Simulation summary

r²SCAN+D3(BJ)-ATM gives cubic RhZrAs in F-43m an average high-frequency dielectric constant of 15.30, an isotropically averaged refractive index n(λ → ∞) of 3.912 and a n_e − n_o of 0.000.